{"formula": "Ge3SeTe2", "sg": "I4/mmm", "xc": "r2SCAN", "a [angstrom]": 4.149, "unit-cell edge length c [angstrom]": 17.54, "ρ [g cm⁻³]": 6.072, "average nearest-neighbor distance [angstrom]": 2.875}
{"formula": "NiPtBi3", "sg": "P2_1/m", "case": "uniaxial strain ∥ [001]: +1.5%", "xc": "r2SCAN", "maximum first-shell Ni–neighbour separation r_max [angstrom]": 2.853}
{"formula": "C6H10N2O4", "sg": "Ibam", "case": "3 GPa", "xc": "CHGNet 0.3.0+D3(BJ) (machine-learned potential)", "remark": "without LO-TO splitting", "highest Γ-point phonon frequency [cm^-1]": 3096}
{"formula": "TiV4Nb", "sg": "F-43m", "xc": "OFR2", "atomic volume [Å³ per atom]": 14.7}